Crystal  Symmetry  System  Functional  Remark  Result  experiment
(11-20) ordered Cd0.5Hg0.5S surface  P3m1, No. 156  6.2 Å film  DFT (PBEsol)  -  specific surface energy 0.33 J m⁻²  -
MgZnO2  P3m1  (11-20) surface, 8.2 Å film  SevenNet-l3i5+D3(BJ) (machine-learned potential)  -  specific surface energy 1.43 J m⁻²  -
Mg2CdZn3O6  P31m, No. 157  -  r2SCAN+D3(BJ)-ATM  -  bulk modulus B0 135 GPa  -
GaSBr  Pmmn, No. 59  Te atom occupying a Br lattice site, 1 in 8  PBE+D3(BJ)  -  a 3.574 Å; cell length b 5.058 Å; lattice parameter c 7.610 Å; mean distance between the dopant and its 2 nearest neighbours 2.672 Å; ΔV_atom/V_atom -0.269 %  -
ZnGeN2 (zinc germanium dinitride)  P2_1/c, No. 14  (010) slab, 9.6 Å film  DFT (PBEsol)  -  theoretical bandgap energy 1.53 eV  bulk ZnGeN2 (orthorhombic, Pna21): band gap 3.3 eV (direct)
Sn3Ge2  P4/mbm  (100) surface, 4.0 Å film  DFT (PBEsol)  -  theoretical bandgap energy 0.00 eV  -
(100) AgCuIn4 surface  I422, No. 97  6.9 Å film  DFT (PBE)  -  specific surface energy 0.46 J m⁻²  -
Ta2Nb2As3P  P1, No. 1  -  PET-MAD-S 1.6 (machine-learned potential)  -  atomic volume 17.1 Å³ per atom  -
Sr2ZrSnO6  P4/mbm, No. 127  -  SCAN  -  conduction-band effective mass 0.38 m0  -
(11-20) ordered SnSe0.5Te0.5 surface  R-3m, No. 166  8.7 Å film  LAK  -  ionization potential 4.61 eV  -
Y2TaNbO8  P1, No. 1  -  DFT (PBEsol)  -  density 6.837 g/cc; mean NN distance 2.026 Å; a 5.146 Å; cell length b 5.178 Å; lattice parameter c 5.334 Å; average distance between Nb and its 7 nearest neighbours 2.062 Å  -
(11-20) Y2GaInN4 surface  R-3m, No. 166  6.7 Å film  HSEsol  -  ionization potential 4.10 eV  -
2H-WSSe  P6_3mc, No. 186  2D form, 1 layer  PBE+D3(BJ)  doubtful  ionization potential 5.77 eV  -
galena (PbS)  Fm-3m  (001) surface, 15.0 Å film  DFT (PBEsol)  -  specific surface energy 0.28 J m⁻²  -
Hf4N3  I4/mmm, No. 139  -  DFT (PBE)  -  DOS near EF (about ±0.2 eV) 0.448 states/eV per atom  -
zinc-blende gallium(III) antimonide  -  -  PBE+D3  -  vL (polycrystal) 3.993 km s⁻¹; polycrystalline transverse sound velocity 2.284 km s⁻¹; elastic-constant Debye temperature TD 243.8 K  longitudinal speed of sound 4.26 km/s (298 K), transverse speed of sound 2.52 km/s, Debye temperature 265 K
(11-20) AlBAs2 surface  R3m, No. 160  16.7 Å film  SevenNet-l3i5 (machine-learned potential)  -  specific surface energy 0.36 J m⁻²  -
MoReSe4  Cm, No. 8  2D form, 1 layer  PBE+D3(BJ)  -  heat of formation -0.29 eV per atom  -
MgAl2  -  (11-20) slab, about 7 Å thick ({110} on the underlying cubic axes)  PW91  doubtful  DOS near EF (about ±0.2 eV) 0.517 states/eV per atom  -
TiMoTe4  P-6m2  Sb substituting for Te (next to 3 Mo), 6.25% Sb  rev-vdW-DF2  -  DOS near EF (about ±0.4 eV) 0.566 states/eV per atom  -
(0001) hcp nickel surface  -  15.9 Å film  EAM (force field)  -  specific surface energy 1.57 J m⁻²  Ni (Fm-3m): mean surface energy 1.9 J/m² (solid-vapour, near melting point)
Cu3Sn  P63/mmc  (0001) surface, 4.3 Å film  DFT-LDA  -  work function Φ 4.68 eV  -
(100) ordered Ba0.5Sr0.5F2 surface  P4/nmm, No. 129  8.4 Å film  r2SCAN meta-GGA  -  specific surface energy 0.54 J m⁻²  -
AgAlTe2 (silver aluminium telluride)  I-42d, No. 122  (110) slab, 11.0 Å film  PET-MAD-S 1.6+D3(BJ) (machine-learned potential)  -  specific surface energy 0.46 J m⁻²  -